Computed values

formula  symmetry  system  functional  remark  result
AgNO₃  Pbca  n-type conduction  HSE06 with spin–orbit coupling  -  thermoelectric power (TEP) at 600 K with doping of 1e+18 per cubic centimetre -640 uV/K; thermoelectric power (TEP) at 600 K with doping of 1e+19 per cubic centimetre -442 uV/K; thermoelectric power (TEP) at 600 K with doping of 1e+20 per cubic centimetre -251 uV/K; thermoelectric power (TEP) at 600 K with doping of 1e+21 per cubic centimetre -100 uV/K
Li₂Pd  P6/mmm  free holes  r2SCAN with spin–orbit coupling  The undoped crystal's own electrons and holes change the coefficient by 10 μV/K or more up to 10²¹ per cm³ at 300 K, up to 10²¹ at 600 K and up to 10²¹ at 900 K, and the second set's often at heavier doping and lower temperature too. Those values, of which some even have their sign reversed, hang on the overlap, and on giving electrons and holes the same relaxation time. HSE06 gives these bands no gap  thermoelectric power (TEP) at 600 K with doping of 1e+18 per cubic centimetre -7 uV/K; thermoelectric power (TEP) at 600 K with doping of 1e+19 per cubic centimetre -7 uV/K; thermoelectric power (TEP) at 600 K with doping of 1e+20 per cubic centimetre -7 uV/K; thermoelectric power (TEP) at 600 K with doping of 1e+21 per cubic centimetre -7 uV/K
Mg2ZnS3  Cc  electrons  r2SCAN with spin–orbit coupling  -  thermoelectric power (TEP) at 600 K with doping of 1e+18 per cubic centimetre -411 uV/K; thermoelectric power (TEP) at 600 K with doping of 1e+19 per cubic centimetre -220 uV/K; thermoelectric power (TEP) at 600 K with doping of 1e+20 per cubic centimetre -79 uV/K
In₂SiS₃  P1̄  free holes  r2SCAN with spin–orbit coupling  -  thermoelectric power (TEP) at 600 K with doping of 1e+18 per cubic centimetre 644 uV/K; thermoelectric power (TEP) at 600 K with doping of 1e+19 per cubic centimetre 447 uV/K; thermoelectric power (TEP) at 600 K with doping of 1e+20 per cubic centimetre 254 uV/K; thermoelectric power (TEP) at 600 K with doping of 1e+21 per cubic centimetre 89 uV/K
ZnAl2Se4  I-4  holes  r2SCAN with spin–orbit coupling  -  thermoelectric power (TEP) at 600 K with doping of 1e+18 per cubic centimetre 722 uV/K; thermoelectric power (TEP) at 600 K with doping of 1e+19 per cubic centimetre 524 uV/K; thermoelectric power (TEP) at 600 K with doping of 1e+20 per cubic centimetre 330 uV/K; thermoelectric power (TEP) at 600 K with doping of 1e+21 per cubic centimetre 158 uV/K
BiAs₃S₆  P2₁/m  n-type conduction  r2SCAN with spin–orbit coupling  The undoped crystal's own electrons and holes change the coefficient by 10 μV/K or more up to 10¹⁸ per cm³ at 900 K, and the second set's often at heavier doping and lower temperature too. Those values hang on the gap, and on giving electrons and holes the same relaxation time. r2SCAN usually makes a gap too narrow. HSE06 gives these bands a gap of 1.26 eV  thermoelectric power (TEP) at 600 K with doping of 1e+18 per cubic centimetre -568 uV/K; thermoelectric power (TEP) at 600 K with doping of 1e+19 per cubic centimetre -371 uV/K; thermoelectric power (TEP) at 600 K with doping of 1e+20 per cubic centimetre -178 uV/K; thermoelectric power (TEP) at 600 K with doping of 1e+21 per cubic centimetre -57 uV/K
Ba₄SrAu₂O₈  I4/mmm  free holes  r2SCAN with spin–orbit coupling  -  thermoelectric power (TEP) at 600 K with doping of 1e+18 per cubic centimetre 732 uV/K; thermoelectric power (TEP) at 600 K with doping of 1e+19 per cubic centimetre 534 uV/K; thermoelectric power (TEP) at 600 K with doping of 1e+20 per cubic centimetre 338 uV/K; thermoelectric power (TEP) at 600 K with doping of 1e+21 per cubic centimetre 158 uV/K
hexagonal BaI₂  -  free holes  HSE06 with spin–orbit coupling  -  thermoelectric power (TEP) at 600 K with doping of 1e+18 per cubic centimetre 682 uV/K; thermoelectric power (TEP) at 600 K with doping of 1e+19 per cubic centimetre 484 uV/K; thermoelectric power (TEP) at 600 K with doping of 1e+20 per cubic centimetre 288 uV/K; thermoelectric power (TEP) at 600 K with doping of 1e+21 per cubic centimetre 102 uV/K
La(CN₂)F  Cmcm  n-type conduction  HSE06 with spin–orbit coupling  -  thermoelectric power (TEP) at 600 K with doping of 1e+18 per cubic centimetre -549 uV/K; thermoelectric power (TEP) at 600 K with doping of 1e+19 per cubic centimetre -352 uV/K; thermoelectric power (TEP) at 600 K with doping of 1e+20 per cubic centimetre -169 uV/K; thermoelectric power (TEP) at 600 K with doping of 1e+21 per cubic centimetre -47 uV/K
Pt3Sb  I4/mmm  electrons  HSE06 with spin–orbit coupling  -  thermoelectric power (TEP) at 600 K with doping of 1e+18 per cubic centimetre -7 uV/K; thermoelectric power (TEP) at 600 K with doping of 1e+19 per cubic centimetre -7 uV/K; thermoelectric power (TEP) at 600 K with doping of 1e+20 per cubic centimetre -7 uV/K; thermoelectric power (TEP) at 600 K with doping of 1e+21 per cubic centimetre -5 uV/K
Ca₃N₂  C2/m  n-type conduction  r2SCAN with spin–orbit coupling  -  thermoelectric power (TEP) at 600 K with doping of 1e+18 per cubic centimetre -440 uV/K; thermoelectric power (TEP) at 600 K with doping of 1e+19 per cubic centimetre -247 uV/K; thermoelectric power (TEP) at 600 K with doping of 1e+20 per cubic centimetre -97 uV/K; thermoelectric power (TEP) at 600 K with doping of 1e+21 per cubic centimetre -69 uV/K
Mg₂ZnMoO₆  R3  n-type conduction  HSE06 with spin–orbit coupling  -  thermoelectric power (TEP) at 600 K with doping of 1e+18 per cubic centimetre -815 uV/K; thermoelectric power (TEP) at 600 K with doping of 1e+19 per cubic centimetre -616 uV/K; thermoelectric power (TEP) at 600 K with doping of 1e+20 per cubic centimetre -418 uV/K; thermoelectric power (TEP) at 600 K with doping of 1e+21 per cubic centimetre -220 uV/K
RbIn₃Cr₂O₈(OH)₆  R3̄m  n-type conduction  HSE06 with spin–orbit coupling  The electrons are so heavy that they may hop rather than move in bands, which the calculation assumes  thermoelectric power (TEP) at 600 K with doping of 1e+18 per cubic centimetre -814 uV/K; thermoelectric power (TEP) at 600 K with doping of 1e+19 per cubic centimetre -616 uV/K; thermoelectric power (TEP) at 600 K with doping of 1e+20 per cubic centimetre -418 uV/K; thermoelectric power (TEP) at 600 K with doping of 1e+21 per cubic centimetre -218 uV/K
CuCdAlS3  Cm  holes  r2SCAN with spin–orbit coupling  The undoped crystal's own electrons and holes change the coefficient by 10 μV/K or more up to 10¹⁸ per cm³ at 900 K, and the second set's often at heavier doping and lower temperature too. Those values hang on the gap, and on giving electrons and holes the same relaxation time. r2SCAN usually makes a gap too narrow. HSE06 gives these bands a gap of 1.93 eV  thermoelectric power (TEP) at 600 K with doping of 1e+18 per cubic centimetre 678 uV/K; thermoelectric power (TEP) at 600 K with doping of 1e+19 per cubic centimetre 480 uV/K; thermoelectric power (TEP) at 600 K with doping of 1e+20 per cubic centimetre 282 uV/K; thermoelectric power (TEP) at 600 K with doping of 1e+21 per cubic centimetre 95 uV/K
ZnAl₂Se₂S₂  C2  n-type conduction  HSE06 with spin–orbit coupling  -  thermoelectric power (TEP) at 600 K with doping of 1e+18 per cubic centimetre -443 uV/K; thermoelectric power (TEP) at 600 K with doping of 1e+19 per cubic centimetre -253 uV/K; thermoelectric power (TEP) at 600 K with doping of 1e+20 per cubic centimetre -121 uV/K
Ag₂HgSiSe₄  I4̄2m  n-type conduction  r2SCAN with spin–orbit coupling  The undoped crystal's own electrons and holes change the coefficient by 10 μV/K or more up to 10¹⁸ per cm³ at 600 K and up to 10¹⁹ at 900 K, and the second set's often at heavier doping and lower temperature too. Those values hang on the gap, and on giving electrons and holes the same relaxation time. r2SCAN usually makes a gap too narrow. HSE06 gives these bands a gap of 0.94 eV  thermoelectric power (TEP) at 600 K with doping of 1e+18 per cubic centimetre -224 uV/K; thermoelectric power (TEP) at 600 K with doping of 1e+19 per cubic centimetre -125 uV/K; thermoelectric power (TEP) at 600 K with doping of 1e+20 per cubic centimetre -63 uV/K